Computed values

Q: What does DFT (r2SCAN) give for Al4Y5La in P4/mmm?
A: The interband ε2 (3 eV) is 14 and the interband ε2 (5 eV) is 4.0.